{"formula": "Al4 O7 Sn1", "sg": "#31", "xc": "r²SCAN", "remark": "signs depend on the cell's orientation", "e15 coefficient [C m⁻²]": -0.13, "e24 coefficient [C m⁻²]": -0.16, "e31 coefficient [C m⁻²]": -0.19, "e32 coefficient [C m⁻²]": -0.22, "e33 coefficient [C m⁻²]": -1.02}
{"formula": "Ba2 In1 La1 O5", "sg": "#36", "xc": "r²SCAN", "remark": "signs depend on the cell's orientation", "e15 coefficient [C m⁻²]": 0.15, "e24 coefficient [C m⁻²]": -0.12, "e31 coefficient [C m⁻²]": 0.00, "e32 coefficient [C m⁻²]": 0.30, "e33 coefficient [C m⁻²]": 0.16}
{"formula": "Cu6 S8 W1 Zr1", "sg": "#216", "xc": "r²SCAN", "remark": "signs depend on the cell's orientation", "e14 coefficient [C m⁻²]": 0.12}
{"formula": "CuBeGaSe3", "sg": "Cm", "xc": "r²SCAN", "remark": "signs depend on the cell's orientation", "e11 coefficient [C m⁻²]": 0.03, "e12 coefficient [C m⁻²]": -0.07, "e13 coefficient [C m⁻²]": -0.05, "e15 coefficient [C m⁻²]": 0.00, "e24 coefficient [C m⁻²]": 0.17, "e26 coefficient [C m⁻²]": -0.08}